{"formula": "amorphous Ga-Zn oxide (Ga:Zn = 5:1)", "case": "O atom (neighbours Ga at 1.91 Å (which has 4 O), Ga at 1.93 Å (4 O), Ga at 2.00 Å (4 O); 2.1 Å from the defect) at an O vacancy (charge +2; the missing O was bonded to 3 Ga; nearest metals Ga at 1.9 Å, Ga at 2.8 Å, Ga at 2.9 Å, Ga at 3.1 Å and Ga at 3.6 Å)", "xc": "HSE06 ΔSCF on r²SCAN geometries", "remark": "not checked against measurements; a learned potential made the glass; includes a lasting rearrangement of the glass; without the cell's charged background, about 0.2 eV higher per unit of positive charge", "oxygen 1s core-level binding energy minus its mean value in the film without defects [eV]": 0.98}
{"formula": "α-cristobalite SiO₂(101) surface with 4.9 single silanol groups per nm²", "case": "O atom (in C4H10O2Sb; bonded to C and Sb; accepting an H bond from O) of the adsorbed product of the step O-H* + Sb(OEt)3 → O-Sb(OEt)2* + EtOH, coverage 0.61 per nm²", "xc": "r²SCAN ΔSCF on r²SCAN+rVV10 geometries", "remark": "not checked against measurements; the product may have lower forms; less sure, as electrons probably drifted into a level that the hole pulls down", "core-level O 1s binding-energy shift (relative to O bonded to C and Sb in gaseous Sb(OEt)3) [eV]": 0.23, "final-state (screening) part of the O 1s shift (relative to O bonded to C and Sb in gaseous Sb(OEt)3) [eV]": -0.63}
{"formula": "monoclinic HfO₂(010) slab contacted on both sides by TiN(001), with a surplus of 7.5 O atoms nm⁻²", "case": "O atom (bonded to 1 H at 1.01 Å, 1 Ti at 2.05 Å and 2 Hf at 2.33 to 2.34 Å; bonded to the added H; 2.2 Å into the monoclinic HfO2(010) from the electrode's outer plane) at H on O's site (2.0 Å into the monoclinic HfO2(010) from the electrode's outer plane) in a stack", "xc": "LAK ΔSCF on r²SCAN geometries", "remark": "atoms' shifts narrowly missed their lab check; one small model of the interface; includes a wider rearrangement of the stack; atoms move off their sites", "O 1s binding energy shift with respect to the same atom without the defect [eV]": 1.57}
{"formula": "hydroxylated anatase TiO₂(001) surface (4.7 terminal OH/nm²)", "case": "O atom (in C4H10AlO; bonded to C and Al; accepting an H bond from O) of the adsorbed product of the step O-H* + AlMe2(OiPr) → O-AlMe(OiPr)* + CH4, coverage 0.78 per nm²", "xc": "PBEsol ΔSCF on r²SCAN+rVV10 geometries", "remark": "not checked against measurements; the real surface's full reconstruction is left out; the product may have lower forms", "O 1s CLS vs. the central O of C–O–Al in gaseous Me2AlOiPr [eV]": 0.08}